Calculated properties

r2SCAN ΔSCF run on amorphous phase of InGaZnO4 (3 K/ps quench), In atom (neighbours O at 2.12, 2.12, 2.27, 2.40 and 2.46 Å; H at 1.75 Å; nearest metal In at 3.23 Å; 1.75 Å from the defect) at an O vacancy holding one H (charge -1; as H on metal; the missing O was bonded to 2 In and 1 Ga; nearest metals Ga at 1.5 Å, In at 1.8 Å, In at 2.3 Å, Zn at 3.1 Å and Zn at 3.2 Å) (remark: not checked against measurements; a learned potential made the glass; it may ionize in a larger cell; metals trap two of the electrons, and in HSE06 such forms are almost never as stable as charge +1; without the cell's charged background, about 0.2 eV higher per unit of positive charge) finished: In 3d core-level shift (CLS) from the mean In binding energy in the pristine film = -0.58 eV